Simulation summary

HfZr2In3C6 (Pm) / MS2 / density of states within about 0.4 eV of the Fermi energy 0.421 states/eV per atom
ordered SnS1.5Se0.5 (P3m1), point defect Br_{S} (site 2 of 3), under -1% of biaxial strain in the (0001) plane, 16.7% Br / PBE+D3(BJ) / cell parameter a 3.669 Å / unit cell dimension c 12.11 Å / average distance from the dopant site to its 3 nearest neighbors 2.929 Å / relative change in mean atomic volume 2.763 %
Al3Ga3AsP5 (Cm) / PET-MAD-S 1.6 (machine-learned potential) / mean atomic volume 20.8 Å3/atom
MgO, (110) surface, 4.5 Å film / DFT-PBE / VBM depth below vacuum 4.45 eV; vs lab value: MgO (Fm-3m): ionisation energy = 9.1 eV (UPS)